DFT results

RPA+rSE@PBEsol//r2SCAN+rVV10 predicts that RuCp2 adsorbed on bare monoclinic ZrO2(-111) (molecular adsorbate, areal density 0.75 nm⁻²) (remark: not checked against measurements) has an adsorption energy (negative if bound) of -0.93 eV.
HSE06 on r2SCAN geometries predicts that a Ga atom (bonded to 4 O at 1.82 to 1.87 Å) (the highest in coupling of 3 such) in amorphous 1:1:4 indium-gallium-zinc oxide (defect-free quenched configuration #2) (remark: such values missed their lab check; a learned potential made the glass) has a nuclear quadrupole coupling constant C_Q of ⁷¹Ga of 17.3 MHz.
HSE06 on r2SCAN geometries gives an O atom (neighbours Ga at 1.87 Å (which has 3 O), Ga at 1.91 Å (4 O), In at 2.21 Å (5 O); 1.79 Å from the defect) at an O vacancy holding one H (charge 0; as H on metal; the missing O was bonded to 3 In and 1 Ga; nearest metals Ga at 1.7 Å, In at 2.0 Å, In at 2.3 Å, In at 2.5 Å and Ga at 3.4 Å) in amorphous InGaZnO4 (a-InGaZnO4) (remark: a learned potential made the glass; this form is never the stable one in HSE06) a Ns↑ − Ns↓ in the atom's PAW sphere of 0.009 electrons and a spin-up minus spin-down p occupancy of the atom's PAW sphere of 0.041 electrons.
ωB97M-V//ωB97X-D3(BJ) gives gaseous YFCl2 (name: dichlorofluoroyttrium) a cation relaxation energy (E_relaxed − E_neutral geometry) of -1.11 eV and an energy of the optimised anion relative to the vertically formed anion of -0.13 eV.
HSE06 ΔSCF on r2SCAN+rVV10 geometries gives a Hf atom (in C8H13HfO; bonded to O and 6 C, and to 2 O of the surface) of the adsorbed product of the step O-H* + Hf(MeCp)2Me(OMe) → O-Hf(MeCp)Me(OMe)* + MeCpH on surface-hydroxylated m-HfO2(-111) (2.3 OH_t and 2.3 OH_br per nm²) (adsorbed at a surface density of 0.76 × 10¹⁴ per cm²) (remark: its lab check passed, but had no case like this; the product may have lower forms; less sure for a transition metal in a compound) a binding energy offset of the hafnium 4f7/2 photoemission peak from the substrate's own peak of -0.36 eV.
RPBE//r2SCAN+rVV10 gives the etch step CCl4(g) → CCl3 (on 1 Ru) + Cl (on 1 Ru), where the CCl3 is held only through its Cl, with no bond from its C to the surface (CCl4 breaking its C-Cl bond) on unpassivated RuAl(110) surface (1.00 nm² supercell) (remark: not checked against measurements; a far lower form of the product probably exists; its electronic state is in doubt; r2SCAN+rVV10's magnetism here may be an artefact; the product is barely a minimum) a reaction energy with the separated reactants as the zero of energy of -0.08 eV.
r2SCAN gives Mg-substituted m-phase ZrO2 (P21/c) with a Mg cation fraction of 6.25% and a compensating O-vacancy fraction of 3.12% (in-plane lattice fixed to the polar phase's (001) plane at -2% biaxial strain, most stable orientation of this phase, one Zr30Mg2O62 special quasirandom structure) (remark: not checked against measurements) a shortest pseudocubic lattice parameter of 4.976 angstrom, a bpc (apc ≤ bpc ≤ cpc) of 5.152 angstrom and a longest edge of the pseudocubic cell of 5.399 angstrom.
r2SCAN+rVV10 predicts that the reaction O-H* + Ru(tmm)(CO)3 → O-Ru(CO)3(tmm·H)* (Ru(tmm)(CO)3 = tricarbonyl(trimethylenemethane)ruthenium) at a full inhibitor layer of trimethoxy(propyl)silane (bound by Si(nPr)(OMe)3 + H* → SiC5H13O2* + CH4O; 2.0 per nm²), less one molecule per cell, on W native oxide, modeled as a-WO3 with 4.1 OH/nm² (surface cell area 1.46 nm²) (remark: an unconfirmed saddle; one patch of a glass that a learned potential made) has a reacting H-C distance at the transition state of 1.40 angstrom, a reacting Ru-O distance at the transition state of 3.35 angstrom, a reacting O-H distance at the transition state of 1.33 angstrom and a reacting Ru-C distance at the transition state of 2.34 angstrom.
a collision-limit estimate on ωB97M(2)//PBE0-D3(BJ) predicts that the gas-phase reaction [BaF2]2 → 2 BaF2 (remark: not checked against measurements) has a log10 of the upper limit to the high-pressure-limit rate constant (s⁻¹) at 200 °C of -8.0, a log10 of the upper limit to the high-pressure-limit rate constant (s⁻¹) at 300 °C of -3.5 and a log10 of the upper limit to the high-pressure-limit rate constant (s⁻¹) at 400 °C of -0.3.
LDA gives a 4 ML thick WSe2 film stacked as AbA-CaC-AcA-CbC (anion positions in capital letters, lowest atomic plane first) (remark: not checked against measurements) an absolute VBM position (referenced to the vacuum above) of -5.137 eV and a CBM energy referenced to the top-surface vacuum level of -4.134 eV.
ωB97M-V//ωB97X-D3(BJ) predicts that the gas-phase ion-pair formation e⁻ + AuH → Au⁺ + H⁻ + e⁻ (remark: not checked against measurements; unsure, as CCSD(T) disagrees) has an Eth (thermochemical, 0 K) of 11.10 eV.
HSE06-D3(BJ)//r2SCAN+rVV10 predicts that a neutral Ge atom on Si's site in Br-covered Si(001)-2×1 (2.36 nm² cell) (remark: r2SCAN+rVV10 missed its lab check) has an E_seg, 9th → 6th layer (negative if favorable) of 0.00 eV.